DFT results

Within PBEsol, LaAgPt$_{2}$Al$_{2}$ (No. 66) (remark: doubtful: the cell and its end members may not have kept one structure) is found to have an energy of mixing from LaAg3Al2 and LaPt3Al2 in the P6/mmm structure of 26.30 meV/atom.
Within rSCAN, La$_{2}$AgPt$_{5}$Al$_{4}$ (No. 65) (remark: doubtful: it includes the strain energy of another functional's geometry) is found to have an energy of mixing from LaAg3Al2 and LaPt3Al2 in the P6/mmm structure of 10.35 meV/atom.